Σ3 (11 11 -7)/(-1 -1 17)[1-10] asymmetric tilt grain boundary in fcc Al by DFT-r2SCAN (remark: not checked against measurements) -> energy per unit area to cleave the defect-free crystal along the boundary planes 2.11 J m-2
symmetric [1-100] tilt GB on the (11-24) plane in hcp Zr by DFT-r2SCAN (remark: not checked against measurements) -> energy per unit area to cleave the defect-free crystal along the boundary planes 3.88 J m-2
the (334)[1-10] symmetric tilt grain boundary in β-Sn by DFT-r2SCAN (remark: not checked against measurements) -> energy per unit area to cleave the defect-free crystal along the boundary planes 0.99 J m-2
Σ33 (441)/[1-10] symmetric tilt boundary of bcc-Ta by DFT-r2SCAN (remark: not checked against measurements) -> energy per unit area to cleave the defect-free crystal along the boundary planes 5.55 J m-2
symmetric [1-100] tilt GB on the (22-41) plane in hcp Re by DFT-r2SCAN (remark: not checked against measurements) -> energy per unit area to cleave the defect-free crystal along the boundary planes 7.02 J m-2
the Σ61 (650)[001] symmetric tilt grain boundary in fcc Rh by DFT-r2SCAN (remark: not checked against measurements) -> energy per unit area to cleave the defect-free crystal along the boundary planes 5.36 J m-2
the Σ3 (55-7)/(-1-13)[1-10] asymmetric tilt grain boundary in fcc Au by DFT-r2SCAN (remark: not checked against measurements) -> energy per unit area to cleave the defect-free crystal along the boundary planes 1.98 J m-2
Σ21 (541)[-111] symmetric tilt grain boundary in diamond-cubic Si by DFT-r2SCAN (remark: not checked against measurements) -> energy per unit area to cleave the defect-free crystal along the boundary planes 3.44 J m-2
Σ3 [1-10] asymmetric tilt CSL boundary joining the (11-1) and (-1-15) planes in diamond-cubic germanium by DFT-r2SCAN (remark: not checked against measurements) -> energy per unit area to cleave the defect-free crystal along the boundary planes 2.62 J m-2
Σ3 (110) twist grain boundary in fcc Ag by DFT-r2SCAN (remark: not checked against measurements) -> energy per unit area to cleave the defect-free crystal along the boundary planes 2.13 J m-2
(30-35) twin boundary in WC-type TaN by DFT-r2SCAN (remark: not checked against measurements) -> energy per unit area to cleave the defect-free crystal along the boundary planes 6.87 J m-2
symmetric [1-210] tilt GB on the (20-23) plane in hcp Ti by DFT-r2SCAN (remark: not checked against measurements) -> energy per unit area to cleave the defect-free crystal along the boundary planes 3.95 J m-2